Calculated properties

compound  symmetry  system  theory  remark  highest optical phonon frequency at Γ [1/cm]  observed
Re3SnS6Se2  No. 156  -  r2SCAN+D3(BJ)  without LO-TO splitting  410  -
Ti4PtLi  No. 123  -  DFT-PBEsol  without LO-TO splitting  390  -
CsNaLiSb  R3m  -  PET-OMAD-S+D3(BJ) (machine-learned potential)  without LO-TO splitting  316  -
B4N2PAs  No. 156  shear strain of +1.5% between the [11-20] and [0001] directions  PET-MAD-S 1.6 (machine-learned potential)  without LO-TO splitting  1007  -
Mg2SiGe2  No. 8  -  DFT (r2SCAN)  without LO-TO splitting  348  -
LaRu2Si2B  No. 123  -  hybrid DFT (HSE06)  without LO-TO splitting  561  -
BeO  No. 223  at a pressure of 5 GPa  PET-OMat-S (machine-learned potential)  without LO-TO splitting  1038  BeO (bromellite, P63mc) at ambient pressure: highest zone-centre phonon 1097 cm⁻¹ (Raman)
Tl2CaGeS4  I-42m  -  PET-MAD-S 1.6 (machine-learned potential)  without LO-TO splitting  358  -
Cs2MgH4  I4/mmm  +1.6% uniaxial strain along [100]  DFT-PBEsol  without LO-TO splitting  1034  -
Ta3WCo2  No. 42  -1.5% biaxial strain parallel to (001)  MACE-MPA-0 (machine-learned potential)  without LO-TO splitting  247  -
BaAuIn  No. 187  -  DFT (r2SCAN)  without LO-TO splitting  129  -
ZrIn3  No. 139  (001) biaxial strain, ε∥ = +2.4%, ε⊥ = 0  DFT-PBEsol  without LO-TO splitting  163  -
YInAl2N4  I-4  -  PET-OMAD-S (machine-learned potential)  without LO-TO splitting  672  -
AgInGeSe4  No. 82  +1.5% axial strain along [001] at fixed cross-section  MACE-MPA-0 (machine-learned potential)  without LO-TO splitting  231  -
Fe2Co  No. 227  in the unit cell of Fe2Pd  DFT-PBEsol  without LO-TO splitting  422  -
LaYMo2N6  No. 6  uniaxial strain ∥ [001]: -1.2%  DFT (r2SCAN)  without LO-TO splitting  945  -
GeSi6C  No. 160  +2.4% axial strain along [1-100] at fixed cross-section  PET-OMat-S (machine-learned potential)  without LO-TO splitting  722  -
ZrVO4  Pc  -  hybrid DFT (HSE06)  without LO-TO splitting  783  -
RbNbS2  No. 187  -  MACE-MPA-0+D3(BJ) (machine-learned potential)  without LO-TO splitting  390  -
BeHg2STe2  P63mc  -  DFT (r2SCAN)  without LO-TO splitting  580  -
Fr2PbCl4  No. 139  -  DFT-PBEsol  without LO-TO splitting  195  -
LaTiAu2Ga  No. 119  -  PET-MAD-S 1.6 (machine-learned potential)  without LO-TO splitting  210  -
Al3As2Bi  No. 44  -  MACE-MPA-0+D3(BJ) (machine-learned potential)  without LO-TO splitting  345  -
InAsO3  No. 160  -  PET-MAD-S 1.6 (machine-learned potential)  without LO-TO splitting  763  -